Simulation summary

| Formula | System | Method | Result |
|---|---|---|---|
| Σ3 (111) symmetric tilt grain boundary about the [1-10] axis in CsCl-type RuAl, with Ru substituting for Al | 3.24 solute atoms per nm² | r2SCAN | min. Ru-Ru interatomic distance, d_min 2.64 angstrom; nearest-neighbor Ru-Al distance (shortest) 3.06 angstrom; Ru solute Bader net charge -0.04 e; normal expansion relative to the clean grain boundary 0.10 angstrom |
| the (10-15)[1-210] symmetric tilt grain boundary in hcp Ru | - | r2SCAN | min. Ru-Ru interatomic distance, d_min 2.38 angstrom |